Simulation summary

With DFT-r2SCAN, we obtain for an O atom (bonded to 1 In and 2 Zn; 2.95 Å from the defect) at interstitial H (charge -1; as H on metal; nearest metals In at 1.8 Å, Zn at 2.6 Å, In at 3.1 Å, Zn at 3.1 Å and Zn at 3.1 Å) in amorphous indium-zinc oxide (1:1 In:Zn) (remark: such values missed their lab check; a learned potential made the glass; usually not the lowest form at this charge) a ¹⁷O quadrupole coupling constant (C_Q) of 4.00 MHz and a ηQ of 0.32.

Calculations on the reaction W(CH3)6* → W(CH2)(CH3)5* + H* on Si-terminated tetragonal WSi2(112) precovered with 6.4 Cl per nm² (1.24 nm² cell) with RPBE//rev-vdW-DF2 (remark: the layer has a lower arrangement that the search missed; the surface itself rearranges; the layer rearranges into a higher form than its reference, and a lower one may exist; may include a further rebuilding of the surface; only an estimate, as no saddle converged) yield an apparent activation energy relative to the gas-phase reactant of 2.54 eV.

Calculations on gas-phase abstraction from WOF₄ by GeH₃ to form WOF₃ and GeH₃F with ωB97X-D3(BJ) yield a molar activation entropy from infinitely separated reactants along the doublet reaction path at 1 bar and 298 K of -128.3 J/(mol K) and a zero-point energy correction to the activation enthalpy from separated reactants (doublet pathway) of 1.5 kJ/mol.

Calculations on O interstitial close to the Si(110)/SiO₂ interface (1.7 Å from interface 1 into the Si, q = 0: bonded to 2 Si, q = -2: bonded to 2 Si) with DFT-HSE06 (remark: one site in one model; a metastable level; its rebonding leaves an atom further out short of a bond; its depth differs with its charge; this method missed its lab check) yield a defect level (-1/-2) above EV of silicon of 0.95 eV, a thermodynamic transition level (-1/-2), energy below the conduction band minimum of Si of 0.18 eV, a (-1/-2) charge transition level above the VBM of amorphous SiO₂ of 4.48 eV and a depth of the (-1/-2) defect level below the conduction band edge of amorphous SiO₂ of 2.99 eV.